{"formula": "rhombohedral ScInGa₂O₆", "sg": "No. 146", "case": "under 6 GPa", "xc": "PBE", "electron effective mass m* [m₀]": 0.31}
{"formula": "trigonal Zr₂HfO₆", "sg": "No. 164", "case": "using the Zr₂TiO₆ cell parameters", "xc": "PBE", "electron effective mass m* [m₀]": 0.84}